clean copper (111) versus OH-terminated amorphous HfO2 (6.7 OH/nm²), initial uptake of methoxo(methyl)bis(methylcyclopentadienyl)hafnium after the inhibitor bis(dimethylamino)dimethylsilane (100 Pa; a full layer wherever it stays), precursor at 10 Pa by transition-state theory on r2SCAN+rVV10 (no better than guessing on published processes) (remark: this method missed its lab check on sticking probabilities; first steps on ideal surfaces, not a film's selectivity; one patch of a glass that a learned potential made; the limits are for a further step that takes 1 s or no time; this approach missed its lab check on selectivity; uptake on Cu(111) may be too high; uptake on HfO2 is rough) => lower bound on log10(r_uptake on Cu(111) / r_uptake on HfO2) at 150 °C 18.2, lower bound on log10(r_uptake on Cu(111) / r_uptake on HfO2) at 250 °C 14.5, lower bound on log10(r_uptake on Cu(111) / r_uptake on HfO2) at 350 °C 12.3, upper bound of log_10(r_Cu(111)/r_HfO2), r = uptake rate, at 150 °C 26.1, upper bound of log_10(r_Cu(111)/r_HfO2), r = uptake rate, at 250 °C 22.0, upper bound of log_10(r_Cu(111)/r_HfO2), r = uptake rate, at 350 °C 18.7